DFT results

| Compound | Space group | Case | Functional | Remark | Result | expt. |
|---|---|---|---|---|---|---|
| K2FeCoSe4 | C2 | - | DFT (PBE) | - | magnetization M 0.13 μ_B/atom | - |
| scandium aluminate | Cm | - | DFT (PBEsol) | - | lowest ω_opt(Γ) (< 0 if imaginary) 22.81 cm-1; mean electronic dielectric constant ε∞ 4.062; static refractive index n(0) averaged over directions 2.015 | - |
| CdHg4S5 | R3m | - | DFT (PBEsol) | - | volume per atom 25.2 Å³/atom | - |
| indium(I) iodide | - | two-dimensional crystal | r2SCAN meta-GGA | - | ionization energy 5.13 eV | - |
| MnFeCo6 | P4/mmm | - | optB86b-vdW | - | electronic DOS in a window of about ±0.2 eV centered on the Fermi energy 1.654 states/eV per atom; spin polarisation in the vicinity of the Fermi level 3.08 %; largest atomic spin magnetic moment 2.414 μ_B | - |
| TaNb2N3 | Cm | +1.5% uniaxial strain along [010], other dimensions held | DFT (PBEsol) | - | theoretical energy band gap 0.00 eV | - |
| Pd3Ag3Sn2 | Pmm2 | - | r2SCAN meta-GGA | - | ΔEf -0.22 eV per atom | - |
| NiAl2 | P21/m | +2.25% shear strain between [100] and [010] | EAM (force field) | - | E_strain 1.292 meV atom⁻¹; τ 1.372 GPa | - |
| Hf4Zr4C3N5 | Cm | - | r2SCAN+SOC | - | electronic DOS in a window of about ±0.4 eV centered on the Fermi energy 0.249 states/eV per atom | - |
| TaNbCr3Mn | R3m | - | MACE-MPA-0 (machine-learned potential) | - | bulk modulus 217 GPa | - |
| WReS2Te2 | P-6m2 | on the lattice of TiReS2Te2 | PBE+D3(BJ) | - | ⟨dNN⟩ 2.568 Å; average nearest-neighbor distance at the 6-coordinate W site 2.447 Å | - |
| Ga3As2Sb | P3m1 | +4.5% shear strain between [11-20] and [1-100] | DFT (PBEsol) | - | ⟨dNN⟩ 2.474 Å; minimum distance from Ga to its nearest neighbors 2.443 Å; distance from gallium to the furthest atom in its first coordination sphere 2.643 Å | - |
| VNbC2 | R-3m | - | r2SCAN meta-GGA | - | crystallographic density Dx 6.885 g/cm^3; ⟨dNN⟩ 2.153 Å; cell parameter a 3.069 Å; lattice constant c 29.79 Å; average nearest-neighbor distance at the 6-coordinate V site 2.118 Å | - |
| InBN2 | Cmm2 | - | rev-vdW-DF2 | - | crystallographic density Dx 4.522 g/cm^3; ⟨dNN⟩ 1.599 Å; cell parameter a 2.884 Å; length of lattice vector b 7.107 Å; lattice constant c 5.505 Å; average nearest-neighbor distance at the 3-coordinate In site 2.018 Å | - |
| InGa2AlP4 | Cm | - | DFT (PBE) | - | volume per atom 22.2 Å³/atom | - |
| Hf2Mo2C3 | R3m | +1% biaxial strain in the (11-20) plane | DFT (PBE) | - | out-of-plane strain normal to (11-20) -0.766 % | - |
| gray antimony (Sb) | - | at 4.5 GPa | PBE+D3(BJ) | doubtful | electronic DOS in a window of about ±0.2 eV centered on the Fermi energy 0.152 states/eV per atom | - |
| Zr2GeSiO8 | I-4 | +2% biaxial strain in the (100) plane | GLLB-SC | - | harmonic mean of the directional hole effective masses 1.727 mₑ | - |
| cubic BaTiO3 | Pm-3m | -1.5% biaxial strain in the (001) plane | GW (G0W0 from PBE) | - | theoretical energy band gap 3.10 eV | unstrained BaTiO3 (Pm-3m): band gap = 3.41 eV (thermal gap from high-temperature equilibrium conductivity (above 600 C), conductivity minimum vs PO2) |
| NbW2MoSe8 | P-6m2 | - | SCAN | doubtful: it includes the strain energy of another functional's geometry | ΔEf -0.64 eV per atom | - |
| Cu4In3AlO8 | C2/m | - | DFT-LDA | - | ΔEf -1.51 eV per atom | - |
| HfZr2S6 | P-3m1 | - | DFT (PBEsol) | - | crystallographic density Dx 5.565 g/cm^3; ⟨dNN⟩ 2.531 Å; cell parameter a 4.692 Å; lattice constant c 8.661 Å; average nearest-neighbor distance at the 4-coordinate S site 2.682 Å | - |
| Ga4Al2P3As3 | Cm | +3% uniaxial strain along [010], other dimensions held | DFT (PBE) | - | electron effective mass 0.08 mₑ | - |
| Al2NP | P3m1 | +2% biaxial strain in the (0001) plane, other dimensions held | HSE06 hybrid DFT | - | theoretical direct gap Eg,dir 0.316 eV | - |
| Al3As2Sb | P3m1 | - | r2SCAN meta-GGA | - | harmonic mean of the directional hole effective masses 0.300 mₑ | - |
| WV2ReS8 | P-6m2 | - | PBE+rVV10L | - | electronic DOS in a window of about ±0.4 eV centered on the Fermi energy 0.500 states/eV per atom; spin polarisation in the vicinity of the Fermi level -5.32 %; largest atomic spin magnetic moment 0.493 μ_B | - |
| SiSn | R3m | - | DFT (PBE) | - | volume per atom 27.9 Å³/atom | - |
| Ge2Si3C3Sn2 | R3m | - | PET-OMat-S (machine-learned potential) | - | bulk modulus 99 GPa | - |
| KCdSb | P4/nmm | -3% biaxial strain in the (001) plane, other dimensions held | DFT (PBEsol) | without LO-TO splitting | top zone-centre optical mode 155 cm-1 | - |
| NaCrTeS4 | P2/m | - | r2SCAN meta-GGA | doubtful: it includes the strain energy of another functional's geometry | ΔEf -0.66 eV per atom | - |
| GaAlN2 | P3m1 | P3m1 order with 33% unlike pairs | WC | doubtful: it includes the strain energy of another functional's geometry | ΔEf -1.03 eV per atom | - |
| PdAuAl4 | R-3m | at 10 GPa | DFT (PBE) | - | volume per atom 16.7 Å³/atom | - |